Calculated properties

Q: What does rev-vdW-DF2//r2SCAN+rVV10 give for the reaction HBr(g) → HBr(surface, split or whole) on initially bare AlN(10-10), after adsorbing 1.1 HBr per nm² (0.93 nm² cell) (remark: not checked against measurements)?
A: The mean reaction energy between zero coverage and this coverage is -3.24 eV.

Q: What does r2SCAN+rVV10 give for the reaction OH(surface) + HF(g) → F(surface) + H2O(g) on OH-passivated 4H-SiC(0001) (one ligand per surface Si) with 12.2 Si–OH sites per nm² converted to Si–F (0.98 nm² slab cell) (remark: this method missed its lab check on metals; a rebuilt layer, which a real surface needn't reach; on the hexagonally stacked one of this polytype's two terraces; the starting surface has a lower form)?
A: The mean reaction energy between zero coverage and this coverage is -0.24 eV and the incremental reaction energy, averaged from 9.2 per nm² up to this coverage is -0.20 eV.

Q: What does RPBE//r2SCAN+rVV10 give for the reaction OH(surface) + 1/2 Cl2(g) → Cl(surface) + 1/2 O2(g) + 1/2 H2(g) on rearranged form of hydroxylated hexagonal La2O3(0001), with OH, after replacing 5.0 OH per nm² by Cl (1.20 nm² cell) (remark: not checked against measurements; a rebuilt layer, which a real surface needn't reach)?
A: The mean reaction energy between zero coverage and this coverage is 0.62 eV.

Q: What does HSE06//r2SCAN+rVV10 give for the reaction Cl(surface) + HF(g) → F(surface) + HCl(g) on Si$_{0.5}$Ge$_{0.5}$(100)-(2×1), one Cl per dimer atom, with 4.9 Cl per nm² then replaced by F (1.23 nm² slab cell) (remark: r2SCAN+rVV10 missed its lab check on metals; a rebuilt layer, which a real surface needn't reach; one random arrangement of the alloy)?
A: The mean reaction energy between zero coverage and this coverage is -0.08 eV and the incremental reaction energy, averaged from 3.3 per nm² up to this coverage is 0.16 eV.

Task: estimate the RPBE//r2SCAN+rVV10 result for the reaction N(g) → N(surface) on N adsorbed on clean RuAl(110), coverage 8.0 nm⁻² (1.00 nm² slab cell) (remark: r2SCAN+rVV10 missed its lab check; r2SCAN+rVV10's magnetism here may be an artefact; this coverage is unstable against its neighbours, or a lower structure was missed).
Answer: mean reaction energy between zero coverage and this coverage -4.95 eV

Task: estimate the r2SCAN+rVV10 result for the reaction HF(g) → HF(surface, split or whole) on initially bare β-Si3N4(10-10), after adsorbing 4.5 HF per nm² (1.32 nm² cell) (remark: not checked against measurements; a rebuilt layer, which a real surface needn't reach).
Answer: mean reaction energy between zero coverage and this coverage -4.70 eV and incremental reaction energy, averaged from 3.0 per nm² up to this coverage -4.41 eV

Q: What does HSE06//r2SCAN+rVV10 give for the reaction OH(surface) + 1/2 Cl2(g) → Cl(surface) + 1/2 O2(g) + 1/2 H2(g) on low (α) cristobalite SiO$_{2}$(101) with 4.9 nm⁻² single silanols, after Cl substitution of 1.2 nm⁻² OH (1.63 nm² slab cell) (remark: not checked against measurements)?
A: The mean reaction energy between zero coverage and this coverage is 1.81 eV.

Q: What does HSE06//r2SCAN+rVV10 give for the reaction 1/2 Cl2(g) → Cl(surface) on initially bare InP(110), after adsorbing 16.3 Cl per nm² (1.47 nm² cell) (remark: r2SCAN+rVV10 missed its lab check on metals; a rebuilt layer, which a real surface needn't reach)?
A: The mean reaction energy between zero coverage and this coverage is -1.34 eV and the incremental reaction energy, averaged from 12.2 per nm² up to this coverage is -0.97 eV.

Task: estimate the r2SCAN+rVV10 result for the reaction O(surface) + Cl2(g) → 2 Cl(surface) + 1/2 O2(g) on initially bare bixbyite In2O3(111), after replacing 5.1 O per nm² by 2 Cl each (1.78 nm² cell) (remark: not checked against measurements; a rebuilt layer, which a real surface needn't reach).
Answer: mean reaction energy between zero coverage and this coverage -1.39 eV

Task: estimate the r2SCAN+rVV10 result for the reaction Cl(g) → Cl(surface) on initially clean Al(100) after adsorption of 3.1 Cl atoms per nm² (1.27 nm² slab cell) (remark: this method missed its lab check; a rebuilt layer, which a real surface needn't reach).
Answer: mean reaction energy between zero coverage and this coverage -3.67 eV

Q: What does HSE06//r2SCAN+rVV10 give for the reaction OH(surface) + 1/2 F2(g) → F(surface) + 1/2 O2(g) + 1/2 H2(g) on hydroxylated α-Al$_{2}$O$_{3}$(0001) with 15.3 × 10¹⁴ bridging OH cm⁻², after replacing 15.3 × 10¹⁴ OH cm⁻² by F (1.37 nm² slab cell) (remark: not checked against measurements)?
A: The mean reaction energy between zero coverage and this coverage is -0.78 eV.

Q: What does RPBE//r2SCAN+rVV10 give for the reaction HCl(g) → HCl(surface, split or whole) on initially bare monoclinic ZrO2(-111), after adsorbing 5.3 HCl per nm² (1.33 nm² cell) (remark: not checked against measurements; a rebuilt layer, which a real surface needn't reach)?
A: The mean reaction energy between zero coverage and this coverage is -0.86 eV and the incremental reaction energy, averaged from 3.0 per nm² up to this coverage is -0.67 eV.